{"compound": "a-SiO2 (4.1 Si-CH3/nm²)", "system": "Hf atom (in a molecule with no bond to the surface; bonded to 3 N and 5 C) of intact adsorbed HfCp(NMe2)3, coverage 0.69 per nm²", "method": "PBEsol ΔSCF on r²SCAN+rVV10 geometries", "remark": "its lab check passed, but had no case like this; one small patch, and a learned potential made the glass; its calibration, in a metal, may not carry over; less sure for a transition metal in a compound", "Hf 4f7/2 core ionization energy (relative to the vacuum level of the surface with no adsorbate, calibrated using one experimental peak) [eV]": 19.50}